Calculated properties

Q: What does PET-OMat-S+D3(BJ) (machine-learned potential) give for a sheet of BiSbSTe2 in C2/m (1 layer)?
A: The cleavage energy is 0.35 J m-2.

Q: What does r2SCAN meta-GGA give for a (0001)-oriented surface of Ni₂In₃ in P3̄m1 (5.4 Å slab)?
A: The density of states within about 0.2 eV of the Fermi energy is 0.682 states/eV per atom.

In experiments on ZnGeN2 (Pna21), the band gap is 3.2 eV.
Task: estimate the HSE06 hybrid DFT result for ZnGeN₂ in R3m.
Answer: theoretical max. energy gap near E_F 0.335 eV and theoretical E_gap (HOMO-LUMO) 0.335 eV

Task: estimate the HSE06 hybrid DFT result for a neutral Si vacancy (site 2 of 2) in HfZrSi2O8 in I-4m2 (36-atom cell).
Answer: theoretical max. energy gap near E_F 3.210 eV, theoretical E_gap (HOMO-LUMO) 1.246 eV, net spin magnetisation per cell 4 μ_B and maximum atom-resolved spin moment 0.751 μ_B

Q: What does DFT (PBEsol) give for a (100)-oriented surface of SnSiO₄ in Pmn2₁ (7.4 Å slab)?
A: The E_vac − E_CBM is 5.91 eV.

Q: What does DFT (PBEsol) give for the (110) surface of NaSbO2 in C2/c (9.2 Å film)?
A: The ionization potential (IP) is 4.03 eV.

Task: estimate the revPBE result for Ga3P2As in Imm2 (remark: doubtful: it includes the strain energy of another functional's geometry).
Answer: formation enthalpy -0.39 eV per atom

Task: estimate the DFT (PBEsol) result for sulfur incorporated on the nitrogen sublattice (S(N)) (next to 6 Zr) in ZrTiVN₃ in P3̄m1 (5.56% S doping).
Answer: density of states within about 0.4 eV of the Fermi energy 0.544 states/eV per atom

Q: What does DFT (PBE) give for a neutral tantalum monovacancy (VTa) (site 1 of 2) in LaYTa₂O₈ in C2 (simulation box of 24 atoms)?
A: The net spin magnetisation per cell is 1 μ_B and the maximum atom-resolved spin moment is 0.398 μ_B.

Task: estimate the r2SCAN meta-GGA result for a neutral sulfur monovacancy (VS) (site 3 of 6) in TaWMoS₆ in Cm (27-atom supercell, elemental reference states) (remark: doubtful: it includes the strain energy of another functional's geometry).
Answer: formation energy E_f 3.11 eV

Task: estimate the r2SCAN+D3(BJ) result for a two-dimensional structure of Cd₃Br₄Cl₂ in P1̄ (2-layer slab).
Answer: electron effective mass 0.36 m_e

Q: What does DFT-LDA give for Cd substituting for Ag (site 5 of 5) in AuAg12In3 in Pmmm (8.33% Cd)?
A: The density of states within about 0.4 eV of the Fermi energy is 0.297 states/eV per atom.

Task: estimate the MACE-MPA-0 (machine-learned potential) result for GeSb₂Se₄ in R3m (remark: doubtful: it includes the strain energy of another functional's geometry).
Answer: formation enthalpy -0.23 eV per atom

Q: What does DFT-LDA give for ScAlO₃ in R3̄?
A: The electron effective mass is 2.41 m_e.

Task: estimate the DFT (PBEsol) result for a (112̄0)-oriented surface of Pb₂SnS₂Te in P3m1 (8.7 Å slab).
Answer: theoretical bandgap 0.89 eV

Q: What does DFT-LDA give for NbCoPb in F4̄3m (remark: doubtful)?
A: The directionally averaged hole effective mass (harmonic mean) is 1.284 m_e.

Task: estimate the PBEsol+D3 result for a two-dimensional structure of InGaS₂ (remark: doubtful).
Answer: ionization potential (IP) 6.49 eV

Task: estimate the DFT (PBEsol) result for RhSb2Se8 in P-1.
Answer: mean nearest-neighbour (NN) distance of antimony for a coordination number of 6 2.893 Å

Task: estimate the DFT-LDA result for Bi substituting for Pt (next to 1 S, 3 Se and 2 Te) in Pt5S5Se3Te2 in Cm (20% Bi).
Answer: density of states within about 0.4 eV of the Fermi energy 0.294 states/eV per atom

Q: What does DFT (PBE) give for a two-dimensional structure of Ge₄Se₃S?
A: The cell length a is 7.848 Å, the unit cell dimension b is 8.559 Å and the vertical distance between the top and bottom atoms is 2.588 Å.

Q: What does rev-vdW-DF2 give for Bi₃SbS₂Se₄ in Cm?
A: The formation enthalpy is -0.39 eV per atom.

Task: estimate the DFT (PBEsol) result for the (110) surface of zinc-blende AlAs in F-43m (6.0 Å film).
Answer: γ_surf 0.86 J m-2

Q: What does DFT-LDA give for AlB₃P₄ in P4̄3m?
A: The atomic volume is 13.4 Å³ per atom.

Q: What does DFT (PBEsol) give for fluorine incorporated on the oxygen sublattice (FO) (next to 3 Ru) in WRu₃O₈ in R3̄ (6.25% F doping)?
A: The cell length a is 6.873 Å, the c is 8.504 Å, the average distance from the dopant site to its 3 nearest neighbors is 2.083 Å and the change in average atomic volume is 0.877 %.

Q: What does SCAN give for gallium incorporated on the aluminum sublattice (GaAl) in B2 NiAl in Pm3̄m (25% Ga doping)?
A: The density of states within about 0.4 eV of the Fermi energy is 0.444 states/eV per atom.

Task: estimate the DFT (PBEsol) result for a neutral potassium monovacancy (VK) in KAlF₄ in P4/mbm (24-atom supercell, elemental reference states).
Answer: formation energy E_f 6.52 eV

Task: estimate the DFT (PBEsol) result for bismuth incorporated on the tungsten sublattice (BiW) in WMoN₂ in Pmm2 (1 in every 8 substituted).
Answer: substitutional energy 3.97 eV

In the lab, TiO2 (rutile, P42/mnm) shows a mean surface energy of 2.2 J/m² (calorimetry).
Task: estimate the PET-OMAD-S+D3(BJ) (machine-learned potential) result for a (110)-oriented surface of rutile TiO₂ in P4₂/mnm (6.6 Å slab).
Answer: γ_surf 0.83 J m-2

Q: What does DFT (PBEsol) give for FePt₂Ni in Pmmm?
A: The lowest ω_opt(Γ) (< 0 if imaginary) is 84.97 cm⁻¹.

Q: What does SCAN give for a (110) thin film of InAs (t ≈ 11 Å, outermost As atoms replaced with Sb)?
A: The theoretical minimum direct band gap is 0.549 eV.

Task: estimate the DFT-LDA result for iron incorporated on the aluminum sublattice (FeAl) (next to 6 Al and 6 Ti) in TiAl₂ in I4₁/amd (1 in every 16 substituted).
Answer: cell length a 3.869 Å, c 23.88 Å, average distance from the dopant site to its 12 nearest neighbors 2.711 Å and change in average atomic volume -1.859 %

Task: estimate the r2SCAN meta-GGA result for Ti₂SiGe in C2/m.
Answer: density of states within about 0.2 eV of the Fermi energy 0.511 states/eV per atom and mean magnitude of the group velocity on the Fermi surface 3.591 10⁵ m/s